First-principles data

Task: estimate the DD-PBE0 on HSE06 geometries result for the N–Li complex (N_O–Li_Mg) in magnesium oxide (MgO) (charge +1, spin 1/2, about C1 symmetry, nucleus: O with 5 Mg at 2.02 to 2.07 Å and 1 Li at 2.22 Å, 2.74 Å from the atom with the most spin) (remark: this charge is never the stable one).
Answer: isotropic ¹⁷O hyperfine coupling a -2.58 MHz, axial ¹⁷O hyperfine coupling b (A∥ = a + 2b) -3.02 MHz, quadrupole coupling eQVzz/h of ¹⁷O 1.09 MHz and net spin on the atom (in its Voronoi cell) 0.015 electrons

Q: What does r2SCAN on HSE06 geometries give for Rh replacing Hf (Rh_Hf) in ordered Hf0.5Zr0.5O2 (Pc, #7) (polar orthorhombic phase, Hf and Zr in alternate (001) planes, charge -2, spin 1/2, about C1 symmetry, nucleus: O with 2 Zr at 2.05 to 2.17 Å and 1 Hf at 2.09 Å, 2.64 Å from the atom with the most spin) (remark: in a test radical the isotropic part was over 25% off the all-electron value)?
A: The isotropic ¹⁷O hyperfine coupling a is -24.2 MHz and the axial ¹⁷O hyperfine coupling b (A∥ = a + 2b) is -4.74 MHz.

Task: estimate the hybrid DFT (HSE06) result for the Li–La complex (Li_i–La_Hf) in monoclinic HfO2 (P2_1/c, #14) (charge +2, spin 1, about C1 symmetry, nucleus: O with 1 O at 2.10 Å and 4 Hf at 2.17 to 2.49 Å, 4.81 Å from the atom with the most spin).
Answer: isotropic ¹⁷O hyperfine coupling a -35.7 MHz, axial ¹⁷O hyperfine coupling b (A∥ = a + 2b) -38.1 MHz, quadrupole coupling eQVzz/h of ¹⁷O -7.21 MHz, field-gradient asymmetry η 0.07, net spin on the atom (in its Voronoi cell) 0.463 electrons and net s spin on the atom (in its PAW sphere) 0.012 electrons

Task: estimate the DD-PBE0 on HSE06 geometries result for Li on Ga's site next to a vacancy of O in β-Ga2O3 (C2/m) (charge -1, spin 1/2, on the O site with 3 Ga at a mean 1.91 Å and the Ga site with 6 O at a mean 2.00 Å, about C1 symmetry, nucleus: O with 4 Ga at 1.90 to 2.06 Å, 1.9 Å from the atom with the most spin) (remark: this charge is never the stable one).
Answer: isotropic ¹⁷O hyperfine coupling a -40.2 MHz, axial ¹⁷O hyperfine coupling b (A∥ = a + 2b) -8.13 MHz, quadrupole coupling eQVzz/h of ¹⁷O -2.15 MHz and net spin on the atom (in its Voronoi cell) 0.049 electrons

Q: What does r2SCAN on HSE06 geometries give for the F–Al complex (F_i–Al_Zr) in monoclinic O2Zr (P2_1/c, #14) (charge -1, spin 1/2, about C1 symmetry, nucleus: O with 1 O at 2.07 Å and 3 Zr at 2.21 to 2.26 Å, part of the defect and with the most spin) (remark: this charge is never the stable one; in a test radical the isotropic part was over 25% off the all-electron value)?
A: The isotropic ¹⁷O hyperfine coupling a is -88.3 MHz and the axial ¹⁷O hyperfine coupling b (A∥ = a + 2b) is -94.5 MHz.

Q: What does hybrid DFT (HSE06) give for the vacancy–Y complex (V_O–Y_Hf) in tetragonal HfO4Si (I4_1/amd, #141) (charge 0, spin 1/2, about Cs symmetry, nucleus: O with 1 Si at 1.62 Å and 2 Hf at 2.22 to 2.24 Å, 1.62 Å from the atom with the most spin) (remark: this charge is never the stable one)?
A: The isotropic ¹⁷O hyperfine coupling a is -57.2 MHz, the axial ¹⁷O hyperfine coupling b (A∥ = a + 2b) is -14.1 MHz, the quadrupole coupling eQVzz/h of ¹⁷O is 3.66 MHz, the field-gradient asymmetry η is 0.84, the net spin on the atom (in its Voronoi cell) is 0.088 electrons and the net s spin on the atom (in its PAW sphere) is 0.007 electrons.

Task: estimate the hybrid DFT (HSE06) result for K on the Zn site in wurtzite zinc monoxide (charge 0, spin 1/2, about Cs symmetry, nucleus: O with 3 Zn at 2.04 to 2.07 Å and 1 K at 2.39 Å, with the most spin).
Answer: isotropic ¹⁷O hyperfine coupling a -55.0 MHz, axial ¹⁷O hyperfine coupling b (A∥ = a + 2b) -125 MHz, quadrupole coupling eQVzz/h of ¹⁷O -13.1 MHz, field-gradient asymmetry η 0.01, net spin on the atom (in its Voronoi cell) 0.840 electrons and net s spin on the atom (in its PAW sphere) 0.013 electrons

Q: What does r2SCAN on HSE06 geometries give for Os replacing Al (Os_Al) in α-Al2O3 (R-3c, #167) (charge +3, spin 1, about C1 symmetry, nucleus: O with 1 Os at 1.94 Å and 3 Al at 1.94 to 2.15 Å, 1.94 Å from the atom with the most spin) (remark: in a test radical the isotropic part was over 25% off the all-electron value)?
A: The isotropic ¹⁷O hyperfine coupling a is -5.12 MHz and the axial ¹⁷O hyperfine coupling b (A∥ = a + 2b) is -5.17 MHz.